1. ordered Hf₀.₅Zr₀.₅O₂ in I4₁/a: DFT (r2SCAN) (remark: doubtful: it includes the strain energy of another functional's geometry) formation energy -3.82 eV per atom